Calculated properties

formula; symmetry; method; result
La3Ti2N6; I4/mmm, #139; LDA; N(E) within ~0.4 eV of EF 0.307 states/eV per atom
TaMo6; R-3, #148; HSE12; N(E) within ~0.2 eV of EF 0.367 states/eV per atom